First-principles data

formula	system	method	remark	result
bare β-Si3N4(0001)	band of the C-H stretch of CH3 bonded to C (the highest in wavenumber of 3 such; one mode per cell) at the reacting site after the step Hf(NEtMe)4 → Hf(NEtMe)3* + NEtMe*, 1.5 nm² cell	r2SCAN+rVV10	the product may have lower forms	⟨d⟩ of the stretching bonds 1.090 Å; Cartesian force constant of the bonded pair projected onto the bond axis 31.2 eV/Å²
gaseous Si(tBu)F2	name: (tert-butyl)difluorosilicon	r2SCAN-D4//ωB97X-D3(BJ)	this method's mean absolute error is over its lab check's limit	EA_ad 1.53 eV
4-layer stack of H-MoTe2 in AbA BcB CaC AbA stacking	sites lettered from the bottom, anions in capitals, in an applied vertical field D/ε0, positive upward, atoms held fixed	DFT (LDA)	not checked against measurements	computed Eg at -2 V/nm 0.777 eV; computed Eg at -1 V/nm 0.805 eV; computed Eg at -0.4 V/nm 0.783 eV; computed Eg at 0 V/nm 0.755 eV; computed Eg at 0.4 V/nm 0.722 eV; computed Eg at 1 V/nm 0.662 eV
a free-standing (011) film of 10 cation layers cut from polar orthorhombic (Pca21) ZrO2	polar axis c, bare, faces named by its polarization as cut	r2SCAN+rVV10	not checked against measurements; the film left that phase as it relaxed, and what it became depends on the search	average bond length in cation layer 7 from the positive polar surface 2.134 Å; average bond length in cation layer 8 from the positive polar surface 2.124 Å; average bond length in cation layer 9 from the positive polar surface 2.145 Å; average bond length in cation layer 10 from the positive polar surface 2.117 Å